compound, space group, functional, remark, enthalpy of mixing ΔH_mix from the Pnma end members MgTiO₃ and MgZrO₃ [meV atom⁻¹]
Mg₄Zr₃TiO₁₂, P-1, optPBE-vdW, doubtful: it includes the strain energy of another functional's geometry, 8.959